Simulation summary

RPBE gives Sn substituting for Al at the (101)[010] symmetric tilt grain boundary in θ-CuAl2 (1.08 solute atoms per nm²) (remark: not checked against measurements; a lower structure of the clean boundary exists) an E_seg at the most stable site vs. the same site type in bulk CuAl2 (negative if bound) of -0.33 eV.